Computed values

With r2SCAN molecular dynamics, we obtain for the recoil ejection of Hf from the surface of hydroxylated monoclinic HfO2(001), with 7.6 bridging OH per nm², then modified (OH replaced by F: 5.7 per nm²) (surface-normal outward recoil, E<sub>r</sub> = 21.52 eV, Hf with 4 Hf-O / 2 Hf-F bonds to the surface, 1.16 Å below the topmost atom, lateral cell 1.06 nm², 0 K, one trajectory) (remark: may be off, as the trajectory didn't conserve energy well) a potential energy change at 11.8 fs of 2.26 eV, a potential energy change at 22.3 fs of 4.19 eV, a potential energy change at 35.8 fs of 6.31 eV, a potential energy change at 49.3 fs of 8.17 eV, a potential energy change at 65.8 fs of 10.43 eV and a potential energy change at 85.3 fs of 11.23 eV.

With r2SCAN molecular dynamics, we obtain for the recoil ejection of SiCl from the surface of Cl-substituted Si(100)-(2×1):OH,H (0.8 Cl/nm² replacing OH, originally one OH and one H per dimer with every OH on the same side of the row) (COM kick to SiCl along the outward normal, E<sub>recoil</sub> = 10.16 eV, 3 Si-Si bonds to slab, group's Si at depth 2.10 Å from topmost atom, A<sub>cell</sub> = 1.18 nm², T = 0 K, one run) a potential energy change at 10.3 fs of 1.09 eV, a potential energy change at 19.3 fs of 2.73 eV, a potential energy change at 31.3 fs of 4.60 eV, a potential energy change at 46.3 fs of 5.92 eV, a potential energy change at 62.8 fs of 6.68 eV and a potential energy change at 85.3 fs of 7.58 eV.

With r2SCAN molecular dynamics, we obtain for one impact of a neutral 5 eV O atom on rearranged form of amorphous Si3N4 with NH2 and NH (incident along the normal, on a line that passes 1.12 Å from N 4.2 Å below the top and 0.41 Å from Si 5.2 Å below the top, slab at 0 K, depths below the host's highest atom, negative above it) (remark: the total energy wasn't well conserved; one trajectory, not a mean; a learned potential made the glass) a potential energy change at 1.2 fs of -0.08 eV, a potential energy change at 9.2 fs of -0.14 eV, a potential energy change at 17.2 fs of -0.19 eV, a potential energy change at 25.2 fs of -0.23 eV, a potential energy change at 33.1 fs of -0.26 eV and a potential energy change at 41 fs of -0.48 eV.